Computed values

When a single Mg adatom on Rh(110) is calculated with transition-state theory on RPBE with PBEsol's prefactor (remark: the same calculation in r2SCAN+rVV10 missed its lab check on barriers; the prefactor is assumed, and may be tenfold off), the rate per path of the adatom exchange mechanism with a surface-layer atom at 25 °C is 3.6 s⁻¹, the rate per path of the adatom exchange mechanism with a surface-layer atom at 100 °C is 870 s⁻¹, the rate per path of the adatom exchange mechanism with a surface-layer atom at 250 °C is 460000 s⁻¹ and the rate per path of the adatom exchange mechanism with a surface-layer atom at 400 °C is 1.5e+07 s⁻¹.
When a single W adatom on Cu(111) with 0.25 ML Si substituted into the top layer is calculated with transition-state theory on r2SCAN+rVV10 (remark: not checked against measurements; functionals disagree on its spin; the added element's arrangement is assumed; the prefactor is assumed, and may be tenfold off), the rate per path of the adatom exchange mechanism with a surface-layer atom at 25 °C is 4200 s⁻¹, the rate per path of the adatom exchange mechanism with a surface-layer atom at 100 °C is 290000 s⁻¹, the rate per path of the adatom exchange mechanism with a surface-layer atom at 250 °C is 3.6e+07 s⁻¹ and the rate per path of the adatom exchange mechanism with a surface-layer atom at 400 °C is 5.3e+08 s⁻¹.
When a single Co adatom on Ag(100) is calculated with transition-state theory on r2SCAN+rVV10 (remark: this method missed its lab check on barriers; the prefactor is assumed, and may be tenfold off), the rate per path of the adatom exchange mechanism with a surface-layer atom at 25 °C is 19000 s⁻¹, the rate per path of the adatom exchange mechanism with a surface-layer atom at 100 °C is 870000 s⁻¹, the rate per path of the adatom exchange mechanism with a surface-layer atom at 250 °C is 6.9e+07 s⁻¹ and the rate per path of the adatom exchange mechanism with a surface-layer atom at 400 °C is 7.7e+08 s⁻¹.
When isolated Au(ads) on biaxially strained Al(111) (ε = −3%, compressive) is calculated with transition-state theory on r2SCAN+rVV10 (remark: not checked against measurements; the prefactor is assumed, and may be tenfold off), the rate per path of the adatom exchange mechanism with a surface-layer atom at 25 °C is 250 s⁻¹, the rate per path of the adatom exchange mechanism with a surface-layer atom at 100 °C is 23000 s⁻¹, the rate per path of the adatom exchange mechanism with a surface-layer atom at 250 °C is 3.8e+06 s⁻¹ and the rate per path of the adatom exchange mechanism with a surface-layer atom at 400 °C is 6.5e+07 s⁻¹.
When one Al atom adsorbed on the Au(111) slab with an applied equibiaxial tensile strain of 3% is calculated with transition-state theory on RPBE with r2SCAN+rVV10's prefactor (remark: not checked against measurements; the search for paths was incomplete; the adatom is metastable, as it's lower once it enters or rearranges the surface; a saddle lies slightly off the traced path; the prefactor is assumed, and may be tenfold off; only a scale, as the barrier is under 3 kT), the rate per path of the adatom exchange mechanism with a surface-layer atom at 25 °C is 4.3e+12 s⁻¹, the rate per path of the adatom exchange mechanism with a surface-layer atom at 100 °C is 4.5e+12 s⁻¹, the rate per path of the adatom exchange mechanism with a surface-layer atom at 250 °C is 4.8e+12 s⁻¹ and the rate per path of the adatom exchange mechanism with a surface-layer atom at 400 °C is 5e+12 s⁻¹.
When one Ru atom adsorbed on the Pt(111) slab with an applied equibiaxial tensile strain of 3% is calculated with transition-state theory on RPBE with PBEsol's prefactor (remark: not checked against measurements; the prefactor is assumed, and may be tenfold off), the rate per path of the adatom exchange mechanism with a surface-layer atom at 25 °C is 1200 s⁻¹, the rate per path of the adatom exchange mechanism with a surface-layer atom at 100 °C is 98000 s⁻¹, the rate per path of the adatom exchange mechanism with a surface-layer atom at 250 °C is 1.5e+07 s⁻¹ and the rate per path of the adatom exchange mechanism with a surface-layer atom at 400 °C is 2.5e+08 s⁻¹.
We ran transition-state theory on RPBE with PBEsol's prefactor on a single Si adatom on W(211) (remark: the same calculation in r2SCAN+rVV10 missed its lab check on barriers; the prefactor is assumed, and may be tenfold off) and found that its rate per path of the adatom exchange mechanism with a surface-layer atom at 25 °C is 2.8e-25 s⁻¹, its rate per path of the adatom exchange mechanism with a surface-layer atom at 100 °C is 8.6e-18 s⁻¹, its rate per path of the adatom exchange mechanism with a surface-layer atom at 250 °C is 2.9e-09 s⁻¹ and its rate per path of the adatom exchange mechanism with a surface-layer atom at 400 °C is 0.00016 s⁻¹.
We ran transition-state theory on PBEsol with r2SCAN+rVV10's prefactor on a single Co adatom on Ta(110) with 0.25 ML Mo substituted into the top layer (remark: not checked against measurements; functionals disagree on its spin; the added element's arrangement is assumed; the prefactor is assumed, and may be tenfold off) and found that its rate per path of the adatom exchange mechanism with a surface-layer atom at 25 °C is 2.4e-06 s⁻¹, its rate per path of the adatom exchange mechanism with a surface-layer atom at 100 °C is 0.010 s⁻¹, its rate per path of the adatom exchange mechanism with a surface-layer atom at 250 °C is 140 s⁻¹ and its rate per path of the adatom exchange mechanism with a surface-layer atom at 400 °C is 28000 s⁻¹.
We ran transition-state theory on RPBE with r2SCAN+rVV10's prefactor on a single Ta adatom on Ir(100) (remark: the same calculation in r2SCAN+rVV10 missed its lab check on barriers; the prefactor is assumed, and may be tenfold off) and found that its rate per path of the adatom exchange mechanism with a surface-layer atom at 25 °C is 2.7e-07 s⁻¹, its rate per path of the adatom exchange mechanism with a surface-layer atom at 100 °C is 0.0017 s⁻¹, its rate per path of the adatom exchange mechanism with a surface-layer atom at 250 °C is 37 s⁻¹ and its rate per path of the adatom exchange mechanism with a surface-layer atom at 400 °C is 9300 s⁻¹.
When a single W adatom on Mo(110) with Mn in a quarter of its top layer is calculated with transition-state theory on RPBE with PBEsol's prefactor (remark: not checked against measurements; the added element's arrangement is assumed; the prefactor is assumed, and may be tenfold off), the rate per path of the adatom exchange mechanism with a surface-layer atom at 25 °C is 1.5e-17 s⁻¹, the rate per path of the adatom exchange mechanism with a surface-layer atom at 100 °C is 1.1e-11 s⁻¹, the rate per path of the adatom exchange mechanism with a surface-layer atom at 250 °C is 5.2e-05 s⁻¹ and the rate per path of the adatom exchange mechanism with a surface-layer atom at 400 °C is 0.26 s⁻¹.
When a single Cu adatom on Ru(0001) with 0.25 ML Bi substituted into the top layer is calculated with transition-state theory on RPBE with PBEsol's prefactor (remark: not checked against measurements; the clean slab's structure differs between functionals; the added element's arrangement is assumed; the prefactor is assumed, and may be tenfold off), the rate per path of the adatom exchange mechanism with a surface-layer atom at 25 °C is 64 s⁻¹, the rate per path of the adatom exchange mechanism with a surface-layer atom at 100 °C is 9700 s⁻¹, the rate per path of the adatom exchange mechanism with a surface-layer atom at 250 °C is 2.9e+06 s⁻¹ and the rate per path of the adatom exchange mechanism with a surface-layer atom at 400 °C is 6.9e+07 s⁻¹.
We ran transition-state theory on PBEsol with r2SCAN+rVV10's prefactor on a single Al adatom on Nb(100) (remark: the same calculation in r2SCAN+rVV10 missed its lab check on barriers; the prefactor is assumed, and may be tenfold off) and found that its rate per path of the adatom exchange mechanism with a surface-layer atom at 25 °C is 1.1e-09 s⁻¹, its rate per path of the adatom exchange mechanism with a surface-layer atom at 100 °C is 2.6e-05 s⁻¹, its rate per path of the adatom exchange mechanism with a surface-layer atom at 250 °C is 2.6 s⁻¹ and its rate per path of the adatom exchange mechanism with a surface-layer atom at 400 °C is 1500 s⁻¹.
When Ta_1 on Mg(0001) is calculated with transition-state theory on r2SCAN+rVV10 (remark: this method missed its lab check on barriers; a lower route may have been missed; the prefactor is assumed, and may be tenfold off), the rate per path of the adatom exchange mechanism with a surface-layer atom at 25 °C is 150 s⁻¹, the rate per path of the adatom exchange mechanism with a surface-layer atom at 100 °C is 15000 s⁻¹, the rate per path of the adatom exchange mechanism with a surface-layer atom at 250 °C is 2.8e+06 s⁻¹ and the rate per path of the adatom exchange mechanism with a surface-layer atom at 400 °C is 5.2e+07 s⁻¹.